Calculated properties

Pd_Ti substitutional defect in amorphous Ti$_{47}$N$_{33}$O$_{20}$, averaged over sites by r²SCAN (remark: a learned potential made the glass) → Bader charge on the Pd atom -0.12 e, Bader volume of Pd 16.5 Å³, atomic magnetic moment of Pd 0 μB, nearest-neighbor distance of Pd 2.08 Å
Nb$_{4}$N$_{3}$ [I4/mmm], vacancy-mediated migration of Pd, substitutional on the Nb site, paired with V_Nb by r²SCAN → Bader charge on Pd in the most stable configuration -0.48 e, Pd magnetic moment in the lowest-energy configuration 0 μB, defect-induced volume change upon relaxation, lowest-energy state -0.4 Å³, shortest Pd–N interatomic distance in the most stable configuration 2.48 Å, shortest Pd–Nb interatomic distance in the most stable configuration 2.63 Å
W$_{2}$N [I4$_{1}$/amd], Pd hopping between interstitial positions by r²SCAN → Bader charge on Pd in the most stable configuration -0.89 e, Pd magnetic moment in the lowest-energy configuration 0 μB, defect-induced volume change upon relaxation, lowest-energy state 22.9 Å³, shortest Pd–W interatomic distance in the most stable configuration 2.33 Å, shortest Pd–N interatomic distance in the most stable configuration 2.81 Å
TaSi2 [P6222], Pd on Ta's site by r²SCAN → Bader charge on Pd -0.50 e, Pd magnetic moment 0 μB, trace of the relaxation volume tensor -0.7 Å³, closest Pd-Si contact 2.60 Å, closest Pd-Ta contact 3.24 Å
Mo3Si [Pm-3n], Pd on Mo's site by r²SCAN → Bader charge on Pd -0.63 e, Pd magnetic moment 0 μB, trace of the relaxation volume tensor 0.8 Å³, closest Pd-Mo contact 2.52 Å, closest Pd-Si contact 2.72 Å